1. monoclinic Na4Pu3WN8 [C2/m, monoclinic]: DFT-r2SCAN saturation magnetization 0.53 T, spin polarisation P(E_F) 100 %
2. trigonal CsKPuF6 [P-31c, trigonal]: DFT-r2SCAN saturation magnetization 0.21 T
3. monoclinic Tl2PbNpCl8 [P2/m, monoclinic]: r2SCAN+U saturation magnetization 0.083 T
4. Y3ScSi2 [Immm]: DFT-r2SCAN saturation magnetization 0.12 T, spin polarisation P(E_F) 37 %
5. rhombohedral Cs2U3PuO12 [R-3m, rhombohedral]: r2SCAN+U saturation magnetization 0.13 T
6. tetragonal Zr3NbPd12 [P4/mmm, tetragonal]: DFT-r2SCAN saturation magnetization 0.059 T, spin polarisation P(E_F) 73 %
7. monoclinic K3SrAc2O6 [C2/m, monoclinic]: DFT-r2SCAN saturation magnetization 0.050 T, spin polarisation P(E_F) -100 %
8. orthorhombic Sr2Pd2In [Immm, orthorhombic]: DFT-r2SCAN saturation magnetization 0.031 T, spin polarisation P(E_F) 3 %
9. Ca3GdTi4O12 [Pm]: r2SCAN+U saturation magnetization 0.31 T, spin polarisation P(E_F) -99 %
10. cubic Cs2KAmBr6 [Fm-3m, cubic]: r2SCAN+rVV10 saturation magnetization 0.17 T
11. monoclinic Na2NpMoO6 [P21/c, monoclinic]: r2SCAN+U saturation magnetization 0.28 T
12. monoclinic NH4ReCl6 [C2/c, monoclinic]: r2SCAN+rVV10 saturation magnetization 0.12 T, spin polarisation P(E_F) 100 %
13. triclinic KAg2UCl8 [P-1, triclinic]: r2SCAN+U saturation magnetization 0.031 T
14. rhombohedral Pu2ClF4 [R-3m, rhombohedral]: r2SCAN+U saturation magnetization 1.11 T, spin polarisation P(E_F) 100 %
15. cubic Mn6Ni16As7 [Fm-3m, cubic]: DFT-r2SCAN saturation magnetization 0.84 T, spin polarisation P(E_F) -39 %
16. rhombohedral Fe3W(PO4)6 [R3, rhombohedral]: r2SCAN+U saturation magnetization 0.20 T, spin polarisation P(E_F) -100 %